Calculated properties

Task: estimate the r2SCAN+rVV10 result for (benzene)(1,3-cyclohexadiene)ruthenium adsorbed on SiOCH model surface of methylated a-SiO₂ (2.8 Si-CH₃/nm², 1.4 OH/nm²) (supercell area of 1.45 nm²) (remark: not checked against measurements; one patch of a glass that a learned potential made; the slab may have a lower form).
Answer: molecular adsorption energy (negative if bound) -0.82 eV